Calculated properties

Pb substituting for Mg (13-fold site) in Mg6PtGa2 in P31m (1 in 36) was studied in HSE06 (remark: doubtful), where its substitution energy equals 0.47 eV.